Computed values

Within DFT-r2SCAN, Mg substituting for Ni in CaNiN in P42/mmc (1 in 8) (remark: doubtful) is found to have a net spin moment of the cell of 2.876 μB.
ordered Sn₀.₇₅Si₀.₂₅O₂ in No. 143 was studied in WC (remark: doubtful: it includes the strain energy of another functional's geometry), where its energy of formation equals -1.61 eV per atom.
Within DFT-HSE06, BaCrS₃ in No. 194 is found to have a density of states within about 0.4 eV of the Fermi level of 0.189 states/eV per atom, a spin polarisation near the Fermi level of 60.72 % and a largest spin moment on one atom of 2.352 μB.
Within vdW-DF3-opt2, a Li-for-Zn substitution (Li_Zn) in Zr₂Cu₂Zn in No. 127 (1 of 6 replaced) is found to have a density of states within about 0.4 eV of the Fermi level of 0.958 states/eV per atom.
Within DFT-PBEsol, a neutral Cd vacancy defect (Vac_Cd) in CsAuCdSe₂ in No. 12 (30-atom simulation cell, with respect to the elemental phases) is found to have a defect formation energy of 2.73 eV.
Within DFT-r2SCAN, Sr₂MgAg in No. 225 is found to have a density of states within about 0.4 eV of the Fermi level of 0.787 states/eV per atom.
BaCo₂Ga₅ in No. 71 was studied in PET-OMat-S (machine-learned potential), where its energy of formation equals -0.31 eV per atom.
Within r²SCAN+SOC, La₃Pt₂Si₄ in No. 12 is found to have a density of states within about 0.2 eV of the Fermi level of 0.506 states/eV per atom.
The (11-20) facet of Cd₄SnS₄Se in No. 160 (d_slab = 3.9 Å) was studied in DFT (LDA), where its electron affinity equals 3.94 eV.
Cd₃Hg₉S₁₀Se₂ in No. 6 was studied in PET-OMAD-S (machine-learned potential), where its volume equals 25.7 Å³ per atom.
The (010) facet of TiGa₂F₈ in No. 12 (d_slab = 10.3 Å) was studied in DFT-PBEsol, where its electron affinity equals 5.62 eV.
The (001) facet of Na₃LiWO₅ in No. 2 (d_slab = 14.1 Å) was studied in DFT-r2SCAN, where its surface energy equals 0.59 J/m².
Hf substituting for Y in YZr11 in P6/mmm (1 in 4) was studied in DFT-HSE06, where its density of states within about 0.4 eV of the Fermi level equals 0.878 states/eV per atom.
Within HSEsol, a sheet of Po₃Bi₂ in No. 166 (1-layer) is found to have an ionization potential of 5.24 eV.
A neutral B interstitial in AgZn5 in P-62m (36-atom cell) was studied in DFT-PBEsol, where its density of states within about 0.4 eV of the Fermi level equals 0.220 states/eV per atom.
Within DFT-HSE06, PdPbF₆ in No. 166 is found to have a theoretical widest gap near the Fermi level of 3.268 eV and a theoretical gap between filled and empty levels of 3.268 eV.